First-principles data

- N4ZnZr8 [P-1], neutral v_Zr (site 1 of 2), 26-atom cell, μ_i = μ_i(pure element): SevenNet-0 (machine-learned potential) formation enthalpy 2.53 eV
- BaBi4Cl2O6 [I4/mmm], neutral v_O (next to 2 Bi), 26-atom cell, μ_i = μ_i(pure element): r2SCAN+D3(BJ) formation enthalpy 2.38 eV
- ordered Hf0.2Ti0.8C [C2/m], neutral v_Ti (site 1 of 2), 30-atom cell, μ_i = μ_i(pure element): r2SCAN formation enthalpy 9.35 eV
- cubic Hf3N4 [I-43d], neutral N interstitial, 28-atom cell, N-rich: optB88-vdW (remark: doubtful: it includes the strain energy of another functional's geometry) formation enthalpy 4.00 eV